Calculations on the gas-phase dissociation SnHF2 → SnHF + F with ωB97M-V//ωB97X-D3(BJ) (remark: not checked against measurements) yield a BDE at 0 K of 3.48 eV.
Calculations on the splitting of a free C2F5COF molecule into neutral CF2CF2CFO and F fragments (parent molecule: pentafluoropropionyl fluoride) with PBE0-D3(BJ)//ωB97X-D3(BJ) (remark: not checked against measurements) yield a BDE at 0 K of 5.12 eV.
Calculations on the splitting of a free Si2HCl5 molecule into neutral SiCl3SiHCl and Cl fragments (parent molecule: pentachlorodisilane) with r²SCAN-D4//ωB97X-D3(BJ) (remark: not checked against measurements) yield a BDE at 0 K of 4.48 eV.
Calculations on the gas-phase dissociation MoCl(NCMe)2 → MoCl(NCMe) + MeCN (NCMe: acetonitrile) with B2GP-PLYP-D3(BJ)//ωB97X-D3(BJ) (remark: not checked against measurements; a ground state's spin is unsure) yield a BDE at 0 K of 0.35 eV.
With ωB97M-V//ωB97X-D3(BJ), we obtain for the gas-phase dissociation InMe2(CH2tBu) → InMe(CH2tBu) + CH3 (remark: not checked against measurements) a BDE at 0 K of 2.75 eV.
With PBE0-D3(BJ)//ωB97X-D3(BJ), we obtain for the gas-phase dissociation SnCl4(OMe2) → SnCl3(OMe2) + Cl (remark: not checked against measurements) a BDE at 0 K of 3.36 eV.
Calculations on the gas-phase dissociation Rh(iPr-amd)(CO)2 → Rh(iPr-amd)(CO) + CO (iPr-amd: N,N'-diisopropylacetamidinato) with r²SCAN-D4//ωB97X-D3(BJ) (remark: not checked against measurements) yield a BDE at 0 K of 2.52 eV.
Calculations on the splitting of a free CHFCl2 molecule into neutral CHFCl and Cl fragments with PBE0-D3(BJ)//ωB97X-D3(BJ) (remark: not checked against measurements) yield a BDE at 0 K of 3.35 eV.